Computed values

1. F-terminated Ge(110) (one F per surface Ge atom), etch step (*Ge)GeF3 + *Ge-F → *Ge + *Ge + GeF4(g) (GeF4 leaving, with a neighbour's F; once the site has reacted with 2 F2), computational cell spanning 1.36 nm² in the surface plane: HSE06-D3(BJ)//r²SCAN+rVV10 (remark: r2SCAN+rVV10 missed its lab check on barriers) kinetic barrier 1.09 eV
2. Cl-transfer step from adsorbed AlCl3 to the Ni(111) surface, AlCl3* → AlCl2* + Cl*: RPBE//rev-vdW-DF2 (remark: it probably has a faster way to split; DFT didn't follow the whole path) intrinsic activation energy of the surface step, from the adsorbed reactant 0.05 eV, TS energy vs. gas-phase reactant -0.63 eV
3. Ge segregated at the Σ3 (112)[1-10] symmetric tilt grain boundary in fcc Ir, solute coverage of one atom per 0.72 nm²: GGA-PBEsol (remark: the same calculation in r2SCAN missed its lab check) E_seg,min (from a bulk Ir substitutional site, negative if bound) -0.59 eV
4. adsorbate-free Si(001)-(2x1), band of the Si-H stretch of SiH2 bonded to Cl and Ge (2 modes per cell) at the reacting site after the step SiH3Cl(g) → SiH2Cl* + H* (at the two atoms of one dimer (bare Si and bare Ge)), cell covering 2.4 square nanometres: rev-vdW-DF2 (remark: the product may have lower forms) average length of the bonds undergoing the stretching vibration 1.495 Å
5. monoclinic ZrO2 (P21/c), C on O's site next to Ta on Zr's site, charge 0, spin 1/2, on the O site with 4 Zr at a mean 2.21 Å, about C1 symmetry, nucleus: O with 3 Zr at 2.15 to 2.30 Å and 1 Ta at 2.28 Å, 2.63 Å from the atom with the most spin: DD-PBE0 on HSE06 geometries (remark: this charge is never the stable one) a_iso(¹⁷O) -15.2 MHz, axial component of the ¹⁷O hyperfine tensor, (A∥ − A_iso)/2 -4.74 MHz, quadrupolar coupling constant χ of oxygen-17 -1.60 MHz, net spin within the atom's Voronoi cell 0.030 electrons
6. OH-terminated α-cristobalite SiO2(101) with 4.9 OH nm⁻² as single silanols, reaction O-In(acac)2* + H2O → O-In(OH)(acac)* + Hacac (co-reactant's ligand exchange; following O-H* + In(acac)3 → O-In(acac)2* + Hacac; the grafted In is bonded to one O and one OH of the surface), calculated in a cell of 1.63 square nanometers: rev-vdW-DF2//r²SCAN+rVV10 (remark: r2SCAN+rVV10 missed its lab check on barriers; a higher saddle may lie on the way; a lower path may exist; the path ends above the lowest product, and the step's own rise may be far lower) largest energy rise from any state to any later state along the reaction coordinate, including product desorption 2.11 eV
7. CH/CoAl(110) adsorption system (Al/Co-terminated, 4.4 CO/nm² preadsorbed), 0.91 nm² of surface per periodic cell: rev-vdW-DF2 (remark: this method missed its lab check on clean surfaces) ΔEf [CH4(g)/H2(g) reference] 1.11 eV, adsorption energy difference from the bare surface (positive if weaker) 0.24 eV
8. amorphous In-Ga oxide (In:Ga = 2:1), In atom (bonded to 5 O at 2.08 to 2.15 Å), defect-free, quenched sample 8: r²SCAN (remark: such values missed their lab check, which had only other elements; a learned potential made the glass) ¹¹⁵In NQCC (C_Q) 225 MHz, asymmetry ηQ of the quadrupole coupling tensor 0.06
9. amorphous indium gallium oxide with an atomic In:Ga ratio of 3:1, O atom (bonded to 2 In and 1 Ga; to 3 In and 1 Ga without the defect; 3.56 Å from the defect) at an O vacancy holding two H (charge +2; as one H on metal and a hydroxyl; the missing O was bonded to 4 In; nearest metals In at 2.2 Å, In at 2.2 Å, In at 2.2 Å, In at 2.7 Å and In at 3.8 Å): LAK on r²SCAN geometries (remark: such values missed their lab check; a learned potential made the glass) NQCC C_Q for ¹⁷O 2.70 MHz
10. MgO (Fm-3m), Li on Mg's site next to Na on Mg's site, charge -1, spin 1/2, about Cs symmetry, nucleus: O with 5 Mg at 2.07 to 2.10 Å and 1 Li at 2.14 Å, 3.07 Å from the atom with the most spin, mean of 2 alike: DD-PBE0 on HSE06 geometries (remark: HSE06, which gave the structure, may spread the hole too far) a_iso(¹⁷O) -1.97 MHz, axial component of the ¹⁷O hyperfine tensor, (A∥ − A_iso)/2 -3.01 MHz, quadrupolar coupling constant χ of oxygen-17 -0.59 MHz, net spin within the atom's Voronoi cell 0.016 electrons
11. hydroxylated monoclinic HfO2(001), with 7.6 bridging OH per nm², after adsorbing 0.9 HCl per nm², removal of one surface atom as H2O(g), 1.05 nm² cell: rev-vdW-DF2//r²SCAN+rVV10 (remark: not checked against measurements; an upper bound) E_removal (easiest site found, any ligands from the surface) 1.70 eV
12. CH2-bridged OSG (SiCOH) with CH2 at 25% of the bridging sites (modeled as Si32C16O48H32), reaction Si-O + H2S → Si-SH + H-O of one molecule with one Si-O bond, at one Si–O–Si linkage of 135°, 1.64 Å breaking bond selected for a low-energy saddle point, target Si bonded to 3 O and 1 C, leaving O to 2 Si: rev-vdW-DF2 on r²SCAN+rVV10 geometries (remark: not checked against measurements; the glass is a bond-switching model) energy of the unreacted molecule adjacent to the bond vs. the isolated molecule and guest-free glass -0.09 eV
13. TaN (P-6m2), free-standing 1.3 nm thick (0001) film, 9 atomic layers, both faces Ta-terminated, with 6.7 N atoms/nm² adsorbed in an ordered layer on the top face, 300 K, current along [1-100]: PBEsol on rescaled r²SCAN geometries (remark: not checked against measurements; a slightly lower magnetic state may exist; for the clean film: functionals differ widely on its moments) ballistic conductance normalised by that of the bare film for the same transport direction 0.856
14. non-crystalline In–Ga–Zn oxide with [In]:[Ga]:[Zn] = 1:4:1, O atom (bonded to 2 In and 1 Ga; 2.75 Å from the defect) at an O vacancy holding one H (charge -1; as H on metal; the missing O was bonded to 1 In and 2 Ga; nearest metals In at 1.7 Å, Ga at 1.9 Å, Ga at 1.9 Å, Ga at 3.2 Å and Ga at 3.6 Å): LAK on r²SCAN geometries (remark: such values missed their lab check; a learned potential made the glass; metals trap two of the electrons, and in HSE06 such forms are almost never as stable as charge +1) NQCC C_Q for ¹⁷O 5.70 MHz
15. clean (10-10) face of ZnO in the wurtzite structure, etch step *ZnBr + *O + HBr(g) → *ZnBr-Br + *O-H, where Br is shared with Zn (HBr splitting its H-Br bond; once the site has reacted with 1 HBr), computational cell spanning 1.34 nm² in the surface plane: HSE06-D3(BJ)//r²SCAN+rVV10 calculated Eg of the thin slab before reaction, surface states included 2.54 eV, HOMO level of the slab before the etch step (E_vac = 0) -6.87 eV, lowest unoccupied level of the slab relative to the vacuum level before reaction -4.33 eV, calculated thin-slab band gap including surface states with the products adsorbed 2.55 eV
16. Cu(cyclo[CCHCHCHCH]) adsorbed on Al/Cu-terminated η2-CuAl(001) (axes b < c < a): r²SCAN+rVV10//rev-vdW-DF2 (remark: the same calculation in rev-vdW-DF2 missed its lab check) energy of formation from Cu(s), CH4(g) and H2(g) 6.31 eV
17. S-doped Ge (Fd-3m, 3.4×10²⁰ cm⁻³, 0.781 at.% substitutional S), neutral dopants in a periodic supercell, undoped r2SCAN lattice parameters, without SOC, CBM taken at L: HSE06 on r²SCAN geometries (remark: not checked against measurements; the band edge that is followed isn't the host's outermost in this method; its carriers are neither clearly free nor bound) calculated ΔEg on doping (host-like band edges) 0.040 eV
18. zirconium diffusion along the Σ5 (310)[001] symmetric tilt grain boundary in fcc rhodium: r²SCAN (remark: this method missed its lab check; may depend on the cell's width) substitutional zirconium–rhodium vacancy pair energy relative to the most stable zirconium state there 1.23 eV
19. hexagonal lanthanum oxide (#164), O-Ge pair (O_i–Ge_La), charge +2, spin 1/2, about C1 symmetry, nucleus: O with 1 O at 1.32 Å and 3 La at 2.58 to 3.27 Å, part of the defect and with the most spin: HSE a_iso(¹⁷O) -44.0 MHz, axial component of the ¹⁷O hyperfine tensor, (A∥ − A_iso)/2 -95.3 MHz, quadrupolar coupling constant χ of oxygen-17 16.4 MHz, asymmetry of the EFG tensor 0.73, net spin within the atom's Voronoi cell 0.535 electrons, Ns↑ − Ns↓ in the atom's PAW sphere 0.009 electrons
20. glassy Al3O3N, reaction Al-O + HCl → Al-Cl + H-O of one molecule with one Al-O bond, one representative bond, length 1.76 Å, reacting Al center with 2 O and 2 N neighbors, departing O with 3 Al at 93° and 137° relative to the bond: PBE0-D3(BJ) on r²SCAN+rVV10 geometries (remark: barely checked against measurements; a learned potential made the glass; other bonds change too; probably about 0.2 eV too low, to judge by coupled cluster on molecules; the search is unsure in glasses with a metal; the attacked bond doesn't fully break) E(TS) − E(free molecule) − E(empty glass) 3.39 eV, barrier to reaction from the molecule's energetically most favourable state beside the bond 0.10 eV
21. bare β-Si3N4(0001), N atom (in C2H8NSi; bonded to 2 C and Si, and to Si of the surface) of reacted SiH3(NMe2) (split into C2H8NSi (on N and Si) and H (on Si)), coverage 0.67 per nm²: r²SCAN+rVV10 (remark: the surface is metastable, as it has a lower form; other products may be lower) distance from N to its nearest bonded C neighbour 1.50 Å, longest N–C bond length 1.51 Å, interatomic distance between bonded N and Si atoms 1.84 Å, bond length between adsorbate N and surface Si 1.93 Å, vertical offset Δz from the highest non-H atom of the pre-adsorption surface 1.4 Å
22. reaction Co(tmeda)Cl2(g) + 2 HCOOH(g) → Co(s) + CH3N(CH3)CHCHN(CH3)CH3(g) + 2 CO2(g) + 2 H2(g) + 2 HCl(g), tmeda: tetramethylethylenediamine: ωB97M(2) with measured sublimation enthalpies (remark: the same calculation in ωB97M-V missed its lab check) reaction enthalpy ΔH at T = 298 K 2.32 eV
23. MnCl2 bulk phase (R-3m), etch reaction MnCl2(s) + 2 H2O(g) → Mn(OH)2(g) + 2 HCl(g): r²SCAN+rVV10 energy change of the overall reaction per etched atom 4.08 eV
24. non-crystalline Ga2O3, Ga atom (bonded to 4 O; 3.67 Å from the defect) at interstitial H (charge +1; as a hydroxyl; nearest metals Ga at 2.4 Å, Ga at 2.7 Å, Ga at 3.1 Å, Ga at 3.3 Å and Ga at 3.3 Å): r²SCAN (remark: such values missed their lab check; a learned potential made the glass) ⁷¹Ga quadrupole coupling C_Q (eQV_zz/h) 13.0 MHz, asymmetry ηQ of the quadrupole coupling tensor 0.27
25. non-crystalline In–Ga–Zn oxide with [In]:[Ga]:[Zn] = 3:2:1, In atom (bonded to 6 O at 2.13 to 2.52 Å), sample 5, generated by quenching, no defect introduced: HSE06 on r²SCAN geometries (remark: such values missed their lab check, which had only other elements; a learned potential made the glass) ¹¹⁵In NQCC (C_Q) -85 MHz
26. Nb2N (P-31m), Cl trapped at a vacancy of Nb, Cl next to 5 Nb and 4 N: r²SCAN partial charge on chlorine from Bader analysis -0.77 e, chlorine atomic volume V from Bader partitioning 16.8 Å3
27. bilayer of GaSe-type GaInTe2 (Te-Ga-In-Te from the bottom) in AbbA AbbA stacking, stacking order: bottom → top, anions: uppercase: DFT-LDA (remark: not checked against measurements) energy referenced to the AbbA BccB configuration 95.76 meV per unit cell, interlayer distance between facing atomic planes 4.097 Å, electrostatic potential step Δφ across the slab (vacuum above minus below) -168.4 mV
28. zircon (ZrSiO4), vacancy-F pair (V_O–F_O), charge 0, spin 1/2, about Cs symmetry, nucleus: Zr with 6 O at 2.11 to 2.27 Å and 1 F at 2.28 Å, 3.07 Å from the atom with the most spin: HSE (remark: hardly checked against measurements for such a metal; this charge is never the stable one; much of the isotropic part may be the PAW potential's error; the isotropic part is numerically unsure by about 3 MHz; the orbital term is left out, and may be large; the isotropic part lacks core polarization) ⁹¹Zr isotropic hyperfine coupling constant -49.8 MHz
29. orthorhombic TiSi2 (titanium disilicide) (#63), solute Fe atoms, Δμi ≤ 0 and vacancy E_f ≥ 0 as the only bounds on the rich limits, no limits from other compounds: PBEsol on r²SCAN geometries (remark: the same calculation in r2SCAN missed its lab check; this route is in doubt) activation energy for Ti-vacancy-mediated diffusion at equilibrium under Ti-rich conditions, referenced to the most stable site 9.53 eV, Si-rich equilibrium activation enthalpy of diffusion via V_Ti, with its most stable site as the zero of energy 5.34 eV
30. amorphous In-Ga-Zn oxide (In:Ga:Zn = 5:1:6), O atom (neighbours Ga at 1.81 Å (which has 4 O), Zn at 1.89 Å (4 O), Zn at 1.94 Å (4 O)), defect-free, quenched sample 6, 1 eV broadening, energy scale calibrated to ZnO's measured peak: r²SCAN with half a core hole (remark: such values missed their lab check; a learned potential made the glass) O K-edge onset energy (σ = 0.25 Mb) 531.96 eV, O K-edge absorption centroid position in the 528–548 eV window 539.16 eV, O K-edge NEXAFS peak position (1st of 3) 535.6 eV, O K-edge absorption peak energy (2nd of 3 peaks) 538.3 eV, E_peak (O K-edge absorption, peak 3 of 3) 546.0 eV
31. amorphous In-Zn oxide (In:Zn = 1:2), O atom (bonded to 1 In and 3 Zn; 3.76 Å from the defect) at an O vacancy holding one H (charge -1; as H on metal; the missing O was bonded to 2 In and 2 Zn; nearest metals Zn at 1.9 Å, In at 1.9 Å, Zn at 2.4 Å, In at 2.6 Å and Zn at 3.0 Å): LAK on r²SCAN geometries (remark: such values missed their lab check; a learned potential made the glass; it may ionize in a larger cell; metals trap two of the electrons, and in HSE06 such forms are almost never as stable as charge +1) NQCC C_Q for ¹⁷O -0.89 MHz
32. tetragonal rutile tin dioxide, diffusion of interstitial Mn, path: the lowest for long-range travel along one line, charge +2: r²SCAN (remark: the supercell may bias an open shell's anisotropy; not checked against measurements) migration barrier at a hydrostatic volumetric strain of -1.5% 0.215 eV, migration barrier at a hydrostatic volumetric strain of +1.5% 0.229 eV, diffusion barrier at -2% equibiaxial strain in the (001) plane 0.219 eV, diffusion barrier at +2% equibiaxial strain in the (001) plane 0.222 eV, Em under [100] uniaxial stress at -1% strain (most favourable orientation) 0.261 eV, Em under [100] uniaxial stress at +1% strain (most favourable orientation) 0.262 eV